Simulation summary

ordered GeSe0.5Te0.5 (No. 31), +2.4% biaxial strain in the (010) plane by GW (G₀W₀@HSE06) -> computed smallest direct gap 1.202 eV
NiAu5In4 (No. 12) by PET-OMat-S (machine-learned potential) -> volume 21.1 Å³/atom
ordered Ga0.375Al0.625N (No. 6), Pm order with 50% unlike pairs by PBEsol -> computed band gap 3.19 eV
kesterite Cu2ZnSiS4 (No. 82), on the lattice of Cu2ZnGeS4 by TASK -> hole mass (harmonic mean over directions) 1.925 m_e
VWMnGe (No. 216) by SOGGA (remark: not the ground state; doubtful) -> computed band gap 0.00 eV
CsPdO6Br (No. 149), +2.25% biaxial strain in the (11-20) plane, other dimensions held by DD-r2SCANH -> computed smallest direct gap 3.719 eV
ordered Mg0.5Cd0.5Se (No. 123) by LDA -> density of states within about 0.2 eV of the Fermi level 0.150 states/eV per atom, mean Fermi velocity 3.708 10⁵ m/s, shear modulus (Hill average) 38.78 GPa, Young's modulus (Hill average) 99.15 GPa, elastic constant C11 125.2 GPa, elastic constant C12 53.01 GPa
Co2Pd (P-3m1) by PBEsol -> net magnetic moment 1.23 μB/atom
1T-SiTe2 (No. 164), -1.2% uniaxial strain along [1-100] by HSE06+D3(BJ) (remark: doubtful: the k-mesh, or the interpolation on it, may be too coarse) -> density of states within about 0.2 eV of the Fermi level 0.313 states/eV per atom
MgIrLi2 (P4/mmm) by LDA -> volume 14.0 Å³/atom
KFe2S2 (No. 139) by HSE06 -> formation energy -0.14 eV/atom
Lu9Al3SO2 (No. 164) by HSE06 -> elastic constant C33 126.4 GPa, elastic constant C44 38.53 GPa, Poisson's ratio (Hill average) 0.317, longitudinal speed of sound in a polycrystal 3.802 km/s, transverse speed of sound in a polycrystal 1.967 km/s, elastic Debye temperature 237.0 K
CrPd2 (No. 11), +2.4% biaxial strain in the (001) plane, other dimensions held by r2SCAN -> density of states within about 0.4 eV of the Fermi level 1.007 states/eV per atom, largest spin moment on one atom 3.493 μB
BaCa2Pb (No. 63) by AM05 -> formation energy -0.43 eV/atom
C15H7Cl2N4O2 (No. 14) by HSE06+D3(BJ) (remark: doubtful: the cell isn't fully relaxed) -> computed band gap 0.80 eV
Mn2Rh3Sb (No. 164) by PBEsol+SOC -> density of states within about 0.2 eV of the Fermi level 0.600 states/eV per atom, largest spin moment on one atom 3.748 μB, largest orbital moment on one atom, in size 0.020 μB
PbGe9 (No. 119) by MACE-MPA-0 (machine-learned potential) -> volume 25.0 Å³/atom
Pb3Hg3S2Te4 (P4mm) by HSEsol -> computed band gap 0.00 eV
TaFe4Zn (F-43m) by AM05 -> net magnetic moment 1.00 μB/atom
SrPdSi2 (No. 63) by rev-vdW-DF2 (remark: doubtful: it includes the strain energy of another functional's geometry) -> formation energy -0.62 eV/atom
Ba2NiCu3Si2 (No. 156) by HSE06 -> formation energy -0.31 eV/atom
ordered Al0.25Ga0.75SnS (No. 6) by rVV10 -> density of states within about 0.4 eV of the Fermi level 0.361 states/eV per atom
WRu2Al6 (No. 69) by PBEsol -> computed band gap 0.00 eV
Cu3AsSe4 (No. 25) by PET-MAD-S 1.6 (machine-learned potential) -> volume 21.6 Å³/atom